Within PBE, Au3AgCs4O4 in Fmm2, #42 (remark: doubtful: it includes the strain energy of another functional's geometry) is found to have an energy relative to the composition-weighted average of CsAuO and CsAgO in their I4/mmm forms of -4.352 meV per atom.